DFT results

ωB97M-V/C-PCM//B3LYP-D4 gives the aqueous cleavage of the Si-N bond of Si(OH)2-NH in the ring Si(OH)2NH(SiH2NH)3 (a cluster model of silicon nitride) by F⁻ (3 additional explicit water molecules, 1 M etchant, associative mechanism) (remark: this method missed its lab check) a Gibbs free energy of TS3 (Si-N bond cleavage and H transfer) relative to the separated reactants at 25 °C of 67.8 kJ/mol and a Gibbs free energy of the product complex relative to the separated reactants at 25 °C of 4.0 kJ/mol.